Crystal  Symmetry  Case  Functional  Remark  Result
TiSn4S9Se  P1  neutral tin on the sulfur site (site 9 of 9), relative to the pure elements, supercell of 30 atoms  optB86b-vdW  doubtful: it includes the strain energy of another functional's geometry  E_form 1.30 eV
strontium tantalum oxide SrTa4O11  P6322  palladium incorporated on the tantalum sublattice (site 1 of 2), 1/8 substitution  DFT-PBEsol  -  substitutional energy 10.76 eV